Computed values

Task: estimate the DFT-r2SCAN result for Y3Rh2Ge4 [C2/m].
Answer: interband ε_2 at 3 eV 13 and interband ε_2 at 5 eV 8.9

Task: estimate the DFT-r2SCAN result for Sr₂IrAl₂ [R3̄m, rhombohedral].
Answer: interband ε_2 at 0.5 eV 21, interband ε_2 at 0.75 eV 25, interband ε_2 at 1 eV 17, interband ε_2 at 1.25 eV 17, interband ε_2 at 1.5 eV 11 and interband ε_2 at 2 eV 7.8

Task: estimate the DFT-r2SCAN result for PrV2Al20 [Fd-3m].
Answer: interband ε_2 at 0.5 eV 153, interband ε_2 at 0.75 eV 129, interband ε_2 at 1 eV 94, interband ε_2 at 1.25 eV 62, interband ε_2 at 1.5 eV 43 and interband ε_2 at 2 eV 25

Q: What does DFT-r2SCAN give for LuNiAl [P6̄2m, hexagonal]?
A: The interband ε_2 at 0.5 eV is 53, the interband ε_2 at 0.75 eV is 45, the interband ε_2 at 1 eV is 30, the interband ε_2 at 1.25 eV is 23, the interband ε_2 at 1.5 eV is 15 and the interband ε_2 at 2 eV is 18.

Q: What does DFT-r2SCAN give for Ba2Mg3Zn6 [Cmmm]?
A: The interband ε_2 at 3 eV is 5.6 and the interband ε_2 at 5 eV is 3.7.

Task: estimate the DFT-r2SCAN result for Mn₂NiAuN [P4/mmm, tetragonal].
Answer: interband ε_2 at 0.5 eV 34, interband ε_2 at 0.75 eV 27, interband ε_2 at 1 eV 19, interband ε_2 at 1.25 eV 20, interband ε_2 at 1.5 eV 23 and interband ε_2 at 2 eV 16

Task: estimate the DFT-r2SCAN result for MgPt₂Zn₅ [Immm, orthorhombic].
Answer: interband ε_2 at 0.5 eV 72, interband ε_2 at 0.75 eV 61, interband ε_2 at 1 eV 34, interband ε_2 at 1.25 eV 27, interband ε_2 at 1.5 eV 23 and interband ε_2 at 2 eV 14

Task: estimate the DFT-r2SCAN result for Y₆Rh₅In [Immm, orthorhombic].
Answer: interband ε_2 at 0.5 eV 66, interband ε_2 at 0.75 eV 32, interband ε_2 at 1 eV 23, interband ε_2 at 1.25 eV 18, interband ε_2 at 1.5 eV 13 and interband ε_2 at 2 eV 8.0

Q: What does DFT-r2SCAN give for La₂ZnP₄ [P4̄m2, tetragonal]?
A: The interband ε_2 at 3 eV is 10 and the interband ε_2 at 5 eV is 8.4.

Q: What does DFT-r2SCAN give for YbGa4 [C2/m]?
A: The interband ε_2 at 0.5 eV is 88, the interband ε_2 at 0.75 eV is 66, the interband ε_2 at 1 eV is 53, the interband ε_2 at 1.25 eV is 41, the interband ε_2 at 1.5 eV is 29 and the interband ε_2 at 2 eV is 28.

Q: What does DFT-r2SCAN give for Zr4PdPt [P4/mcc]?
A: The interband ε_2 at 3 eV is 14 and the interband ε_2 at 5 eV is 9.5.

Q: What does DFT-r2SCAN give for Sc₆Zn₂ON [Fm3̄m, cubic]?
A: The interband ε_2 at 3 eV is 8.0 and the interband ε_2 at 5 eV is 7.2.

Q: What does DFT-r2SCAN give for HfMoSn4 [I4/mcm]?
A: The interband ε_2 at 0.5 eV is 28, the interband ε_2 at 0.75 eV is 24, the interband ε_2 at 1 eV is 29, the interband ε_2 at 1.25 eV is 45, the interband ε_2 at 1.5 eV is 39 and the interband ε_2 at 2 eV is 25.

Q: What does DFT-r2SCAN give for La₃Ir₂Sn₇ [Cmmm, orthorhombic]?
A: The interband ε_2 at 0.5 eV is 46, the interband ε_2 at 0.75 eV is 28, the interband ε_2 at 1 eV is 23, the interband ε_2 at 1.25 eV is 24, the interband ε_2 at 1.5 eV is 24 and the interband ε_2 at 2 eV is 25.

Task: estimate the DFT-r2SCAN result for Hf₄RhCu [P4/mmm, tetragonal].
Answer: interband ε_2 at 0.5 eV 62, interband ε_2 at 0.75 eV 55, interband ε_2 at 1 eV 36, interband ε_2 at 1.25 eV 32, interband ε_2 at 1.5 eV 25 and interband ε_2 at 2 eV 21

Q: What does DFT-r2SCAN give for La₃Co₂ [R3̄c, rhombohedral]?
A: The interband ε_2 at 0.5 eV is 53, the interband ε_2 at 0.75 eV is 41, the interband ε_2 at 1 eV is 42, the interband ε_2 at 1.25 eV is 39, the interband ε_2 at 1.5 eV is 30 and the interband ε_2 at 2 eV is 25.

Task: estimate the DFT-r2SCAN result for W2Ga5 [P4/mbm].
Answer: interband ε_2 at 0.5 eV 76, interband ε_2 at 0.75 eV 49, interband ε_2 at 1 eV 38, interband ε_2 at 1.25 eV 32, interband ε_2 at 1.5 eV 26 and interband ε_2 at 2 eV 24

Task: estimate the DFT-r2SCAN result for Ca₂Pd₃PtSb₄ [P4̄m2, tetragonal].
Answer: interband ε_2 at 0.5 eV 89, interband ε_2 at 0.75 eV 50, interband ε_2 at 1 eV 30, interband ε_2 at 1.25 eV 24, interband ε_2 at 1.5 eV 15 and interband ε_2 at 2 eV 7.3

Task: estimate the DFT-r2SCAN result for Cu₅Zn₄Al [P4/mmm, tetragonal].
Answer: interband ε_2 at 3 eV 14 and interband ε_2 at 5 eV 5.4

Task: estimate the DFT-r2SCAN result for Sc₃Au₂Ga₄ [C2/m, monoclinic].
Answer: interband ε_2 at 3 eV 15 and interband ε_2 at 5 eV 11

Task: estimate the DFT-r2SCAN result for Tb₂B₂C₃ [Cmmm, orthorhombic].
Answer: interband ε_2 at 0.5 eV 27, interband ε_2 at 0.75 eV 21, interband ε_2 at 1 eV 19, interband ε_2 at 1.25 eV 19, interband ε_2 at 1.5 eV 18 and interband ε_2 at 2 eV 19

Task: estimate the DFT-r2SCAN result for ZrGeAs [Pnma, orthorhombic].
Answer: interband ε_2 at 0.5 eV 28, interband ε_2 at 0.75 eV 25, interband ε_2 at 1 eV 18, interband ε_2 at 1.25 eV 16, interband ε_2 at 1.5 eV 14 and interband ε_2 at 2 eV 14

Q: What does DFT-r2SCAN give for SrMg₃Rh [P2₁/m, monoclinic]?
A: The interband ε_2 at 3 eV is 7.2 and the interband ε_2 at 5 eV is 2.3.

Q: What does DFT-r2SCAN give for Fe₂IrPt [P4/mmm, tetragonal]?
A: The interband ε_2 at 0.5 eV is 29, the interband ε_2 at 0.75 eV is 26, the interband ε_2 at 1 eV is 37, the interband ε_2 at 1.25 eV is 47, the interband ε_2 at 1.5 eV is 41 and the interband ε_2 at 2 eV is 42.

Task: estimate the DFT-r2SCAN result for TiTa4W5 [P4/mmm].
Answer: interband ε_2 at 0.5 eV 48, interband ε_2 at 0.75 eV 22, interband ε_2 at 1 eV 18, interband ε_2 at 1.25 eV 18, interband ε_2 at 1.5 eV 20 and interband ε_2 at 2 eV 14

Task: estimate the DFT-r2SCAN result for Y₄IrGe₈ [Pmm2, orthorhombic].
Answer: interband ε_2 at 0.5 eV 81, interband ε_2 at 0.75 eV 53, interband ε_2 at 1 eV 34, interband ε_2 at 1.25 eV 23, interband ε_2 at 1.5 eV 17 and interband ε_2 at 2 eV 14

Task: estimate the r2SCAN+rVV10 result for Y₈AgGe₃Te₄ [R3̄m, rhombohedral].
Answer: interband ε_2 at 0.5 eV 31, interband ε_2 at 0.75 eV 12, interband ε_2 at 1 eV 14, interband ε_2 at 1.25 eV 11, interband ε_2 at 1.5 eV 10 and interband ε_2 at 2 eV 11

Task: estimate the DFT-r2SCAN result for TaPt₂Cu₂ [C2/m, monoclinic].
Answer: interband ε_2 at 3 eV 21 and interband ε_2 at 5 eV 11

Q: What does r2SCAN+rVV10 give for Ba₂AuTe₂F₂ [P4̄m2, tetragonal]?
A: The interband ε_2 at 0.5 eV is 1.6, the interband ε_2 at 0.75 eV is 0.34, the interband ε_2 at 1 eV is 0.01, the interband ε_2 at 1.25 eV is 0.20, the interband ε_2 at 1.5 eV is 0.85 and the interband ε_2 at 2 eV is 1.6.

Q: What does DFT-r2SCAN give for YMgCuGa [F4̄3m, cubic]?
A: The interband ε_2 at 0.5 eV is 12, the interband ε_2 at 0.75 eV is 15, the interband ε_2 at 1 eV is 23, the interband ε_2 at 1.25 eV is 27, the interband ε_2 at 1.5 eV is 21 and the interband ε_2 at 2 eV is 14.

Q: What does DFT-r2SCAN give for PtCd₄ [Im3̄m, cubic]?
A: The interband ε_2 at 3 eV is 8.8 and the interband ε_2 at 5 eV is 4.5.

Task: estimate the DFT-r2SCAN result for body-centered cubic radium.
Answer: interband ε_2 at 0.5 eV 21, interband ε_2 at 0.75 eV 28, interband ε_2 at 1 eV 25, interband ε_2 at 1.25 eV 19, interband ε_2 at 1.5 eV 16 and interband ε_2 at 2 eV 13